Computed values

Au6In2Sn (space group C2/m) was studied in r2SCAN, where its 5d orbital population per Au atom (occupied states) equals 9.7, its gold 5d band centre (filled states only, Fermi level at zero) equals -4.58 eV, its 5s orbital population per In atom (occupied states) equals 1.3, its indium 5s band centre (filled states only, Fermi level at zero) equals -5.84 eV, its 5p orbital population per In atom (occupied states) equals 2.2 and its indium 5p band centre (filled states only, Fermi level at zero) equals -3.90 eV.

C11H9Cl2NO2 (space group P-1) was studied in r2SCAN+rVV10, where its 2p orbital population per N atom (occupied states) equals 3.2, its nitrogen 2p band centre (filled states only, valence band top at zero) equals -3.82 eV, its 3p orbital population per Cl atom (occupied states) equals 5.1 and its chlorine 3p band centre (filled states only, valence band top at zero) equals -3.15 eV.

Ba2PtAuZn (space group P21/m) was studied in r2SCAN, where its 5p orbital population per Ba atom (occupied states) equals 6.0, its barium 5p band centre (filled states only, Fermi level at zero) equals -14.00 eV, its 5d orbital population per Pt atom (occupied states) equals 9.5, its platinum 5d band centre (filled states only, Fermi level at zero) equals -2.82 eV, its 5d orbital population per Au atom (occupied states) equals 9.8 and its gold 5d band centre (filled states only, Fermi level at zero) equals -4.57 eV.

Within r2SCAN, PbY2O2 (space group I4/mmm) is found to have a 6s orbital population per Pb atom (occupied states) of 1.7, a lead 6s band centre (filled states only, Fermi level at zero) of -8.08 eV, a 6p orbital population per Pb atom (occupied states) of 2.9, a lead 6p band centre (filled states only, Fermi level at zero) of -1.19 eV, a 4d orbital population per Y atom (occupied states) of 1.4 and an yttrium 4d band centre (filled states only, Fermi level at zero) of -4.16 eV.

La2Cu5Ge3 (space group Ibam) was studied in r2SCAN, where its 5d orbital population per La atom (occupied states) equals 2.3, its lanthanum 5d band centre (filled states only, Fermi level at zero) equals -2.47 eV, its 4f orbital population per La atom (occupied states) equals 0.2, its lanthanum 4f band centre (filled states only, Fermi level at zero) equals -1.89 eV, its 3d orbital population per Cu atom (occupied states) equals 9.7 and its copper 3d band centre (filled states only, Fermi level at zero) equals -3.12 eV.

FePtBr6 (space group C2/c) was studied in r2SCAN+U+rVV10, where its 3d orbital population per Fe atom (occupied states) equals 6.2, its iron 3d band centre (filled states only, valence band top at zero) equals -3.54 eV, its 5d orbital population per Pt atom (occupied states) equals 8.3, its platinum 5d band centre (filled states only, valence band top at zero) equals -3.78 eV, its 4p orbital population per Br atom (occupied states) equals 5.3 and its bromine 4p band centre (filled states only, valence band top at zero) equals -2.28 eV.

Within r2SCAN, LiAg2AsS4 (space group I-42m) is found to have a 4d orbital population per Ag atom (occupied states) of 9.8, a silver 4d band centre (filled states only, valence band top at zero) of -3.10 eV, a 4s orbital population per As atom (occupied states) of 1.4, an arsenic 4s band centre (filled states only, valence band top at zero) of -13.28 eV, a 4p orbital population per As atom (occupied states) of 2.7 and a 3p orbital population per S atom (occupied states) of 4.8.

IrZnGa4 (space group I4/mcm) was studied in r2SCAN, where its 4p orbital population per Ga atom (occupied states) equals 2.1 and its gallium 4p band centre (filled states only, Fermi level at zero) equals -3.89 eV.